Computed values

MgLi2SiS4 [I-42m], on the lattice of MgLi2SiSe4 by HSEsol -> calculated minimum direct band gap 3.887 eV, median optical transition energy 8.034 eV
Bi3SbSe2Te4 [Pm] by HSE06+D3 -> volume per atom 32 Å^3/atom